Compound & Space group & System & Theory & Remark & Result \\
\hline
monoclinic hafnium(IV) oxide & P2₁/c, monoclinic & complex formed by an interstitial Li atom and a Sn dopant on a Hf site, M_tot = 1 μ_B at q = 0, M_tot = 0 μ_B at q = -1, metastable state at q = 0 & DD-r2SCAN & one charge is never the lowest (negative U); the host also self-traps holes; such barriers missed their lab check, and real ones can be far lower & nonradiative hole capture barrier in the Marcus approximation, charge state -1 before capture 2.31 eV \\
dissociation of adsorbed N₂H₄ into 2 adsorbed NH₂ on Ir(111) with 2.9 preadsorbed PF₃ per nm² & - & in-plane cell area 1.03 nm² & harmonic transition-state theory on optB88-vdW//rev-vdW-DF2 & the same calculation in rev-vdW-DF2 missed its lab check on clean surfaces' barriers; the barrier may be too low, as DFT didn't follow the whole path; any barrier to entering the layer is left out & log10 of the reactive sticking probability at 300 °C, assuming no blocking by the layer 0.0 \\
zinc telluride & - & As dopant on a Zn site, net charge +1 e & hybrid DFT (HSE06) & from a small supercell, whose images affect the defect strongly & interatomic separation r(As-Te) for the 4 Te atoms closest to As 2.78 Å; spring constant along the As–Te axis for each of the 4 nearest Te atoms 3.3 eV/Å² \\
alpha-aluminum(III) oxide & - & complex formed by a Si dopant on an Al site and a C dopant on an Al site, charge -1, spin 1/2, about C1 symmetry, nucleus: Si with 3 O at 1.61 to 1.63 Å and 1 C at 1.79 Å, part of the defect, 1.79 Å from the atom with the most spin & hybrid DFT (HSE06) & the isotropic part lacks core polarization & ²⁹Si principal hyperfine coupling constant (smallest in magnitude) 1.72 MHz; ²⁹Si A-tensor principal component of second-largest magnitude 9.46 MHz; largest-magnitude principal value of the ²⁹Si hyperfine tensor 11.7 MHz \\
hydroxylated (101) face of α-cristobalite SiO₂ with 4.9 OH nm⁻² present as single silanols & - & band of the Si-O stretch of O bonded to Hf and Si (mixed with the Hf-O stretch of O bonded to Hf and Si; one mode per cell) at the reacting site after the step O-Hf(OMe)3* + H2S → O-Hf(OMe)2(SH)* + MeOH (earlier: Hf(OMe)4 monomer binds at O-H and loses OMe as MeOH), in-plane cell area of 1.6 nm² & r2SCAN+rVV10 & such values missed their lab check in r2SCAN+rVV10; the product may have lower forms & harmonic wavenumber 1050 1/cm; vibrational wavenumber in the harmonic approximation with hydrogen exchanged for deuterium 1050 1/cm \\
single Co adatom on Al(111) with Zn in a quarter of its top layer & - & - & transition-state theory on RPBE with r2SCAN+rVV10's prefactor & not checked against measurements; the search for paths was incomplete; a lower route may have been missed; the adatom is metastable, as it's lower once it enters or rearranges the surface; a saddle lies slightly off the traced path; functionals disagree on its spin; the added element's arrangement is assumed; the prefactor is assumed, and may be tenfold off & per-path rate constant for adatom exchange with a surface atom at 25 °C 5.7e+09 s⁻¹; per-path rate constant for adatom exchange with a surface atom at 100 °C 2.2e+10 s⁻¹; per-path rate constant for adatom exchange with a surface atom at 250 °C 1e+11 s⁻¹ \\
elementary step CH₂CH* → CH₂* + CH* on Ti₅Si₃(0001) with mixed Si/Ti termination & - & - & RPBE//rev-vdW-DF2 & the program warned about an electronic state & forward barrier Ea,fwd, referenced to the adsorbed reactant 1.02 eV \\
zirconium(IV) silicate & I4₁/amd, tetragonal & interstitial Ca (Caᵢ) diffusion, path: the lowest for long-range travel along one line, charge +2 & hybrid DFT (HSE06) & not checked against measurements & lowest principal value of the migration dipole tensor, P_saddle − ⟨P_ground⟩ with the ground state averaged over its orientations (positive when it dilates the lattice) -2.9 eV; intermediate principal value of the saddle-point elastic dipole tensor relative to the orientation-averaged ground state (positive = expansive) -1.0 eV; ΔP_max, largest principal elastic dipole of the transition state after subtracting the orientation-averaged ground-state dipole (positive for dilatation of the crystal) 1.6 eV \\
single Au adatom at a close-packed step of fcc Co(100) & - & - & transition-state theory on r2SCAN+rVV10 with RPBE's prefactor & this method missed its lab check on barriers & jump rate per path parallel to the step at its foot, 25 °C 1.2e+09 s⁻¹; jump rate per path parallel to the step at its foot, 100 °C 5.2e+09 s⁻¹; jump rate per path parallel to the step at its foot, 250 °C 2.7e+10 s⁻¹; jump rate per path parallel to the step at its foot, 400 °C 6.7e+10 s⁻¹ \\
4H-carborundum & P6₃mc, hexagonal & complex formed by an interstitial F atom and a Mg dopant on a Si site, Si(k) site, total magnetization 1 μ_B (q = 0) and 0 μ_B (q = -1) & HISS & - & generalized coordinate change ΔQ, charge states 0/-1 2.38 amu^½ Å; largest atomic displacement between the 0 and -1 charge states 0.48 Å \\
silicon monovacancy near the interface of Si₄O₅N₂ with the (001) face of silicon & - & site with 4 bonded Si neighbours, 3.3 Å into Si from interface 2 & hybrid DFT (HSE06) & one site in one model; includes a wider rearrangement of the stack; the carrier is trapped on other atoms nearby; its rebonding leaves an atom further out short of a bond; not converged with the cell's size; a broken-symmetry spin state; this method missed its lab check & effective Hubbard correlation energy U of the defect at charge +1 0.54 eV; effective Hubbard correlation energy U of the defect at charge 0 0.80 eV; effective Hubbard correlation energy U of the defect at charge -1 -0.02 eV \\
ScAl & Pm-3m & free-standing 0.6 nm diameter [100] nanowire, 5 atoms per repeat, as Al3Sc2 & RPBE on rescaled r2SCAN geometries & this method missed its lab check on elements' work functions & workfunction ϕ 3.55 eV \\